Simulation summary

With r2SCAN meta-GGA, we obtain for HoNi2Si2 in I4/mmm, #139 a permittivity at 633 nm (ε1) of -1.8 and a permittivity at 633 nm (ε2) of 9.8.

Calculations on Ca5Ni2As in I4/mcm, #140 with r2SCAN meta-GGA yield a permittivity at 633 nm (ε1) of 3.2 and a permittivity at 633 nm (ε2) of 11.

Calculations on SrPdGa in Pnma, #62 with r2SCAN meta-GGA yield a permittivity at 633 nm (ε1) of -4.5 and a permittivity at 633 nm (ε2) of 15.

With r2SCAN meta-GGA, we obtain for BaNi2Al9 in P6/mmm a permittivity at 633 nm (ε1) of -5.5 and a permittivity at 633 nm (ε2) of 37.

Calculations on Sc2NiB6 in Pbam, #55 with r2SCAN meta-GGA yield a permittivity at 633 nm (ε1) of 3.8 and a permittivity at 633 nm (ε2) of 15.

With r2SCAN meta-GGA, we obtain for La5AuIn2 in Pbam, #55 a permittivity at 633 nm (ε1) of -6.8 and a permittivity at 633 nm (ε2) of 19.

With r2SCAN meta-GGA, we obtain for TiNbCP in P-3m1, #164 a permittivity at 633 nm (ε1) of 1.9 and a permittivity at 633 nm (ε2) of 20.

Calculations on Zr2AlSi in Pmmn with r2SCAN meta-GGA yield a permittivity at 633 nm (ε1) of 6.2 and a permittivity at 633 nm (ε2) of 18.

Calculations on ScNiB4 in I4/mmm, #139 with r2SCAN meta-GGA yield a permittivity at 633 nm (ε1) of 2.1 and a permittivity at 633 nm (ε2) of 20.

With r2SCAN+rVV10, we obtain for BaMgZnBi2 in P3m1 a permittivity at 633 nm (ε1) of 16 and a permittivity at 633 nm (ε2) of 14.

Calculations on Y6GeSe5 in C2/m, #12 with r2SCAN meta-GGA yield a permittivity at 633 nm (ε1) of 1.3 and a permittivity at 633 nm (ε2) of 1.8.

Calculations on ScPdSn in P-62m with r2SCAN meta-GGA yield a permittivity at 633 nm (ε1) of 3.0 and a permittivity at 633 nm (ε2) of 17.

With r2SCAN meta-GGA, we obtain for FePt4Au in P4/mmm a permittivity at 633 nm (ε1) of -14 and a permittivity at 633 nm (ε2) of 24.

Calculations on MgZr3Ni8 in R3m with r2SCAN meta-GGA yield a permittivity at 633 nm (ε1) of -7.7 and a permittivity at 633 nm (ε2) of 25.

With r2SCAN meta-GGA, we obtain for NiPt2Ag in R-3m, #166 a permittivity at 633 nm (ε1) of -11 and a permittivity at 633 nm (ε2) of 16.

Calculations on HfZr2Pt9 in P4/mmm, #123 with r2SCAN meta-GGA yield a permittivity at 633 nm (ε1) of 12 and a permittivity at 633 nm (ε2) of 38.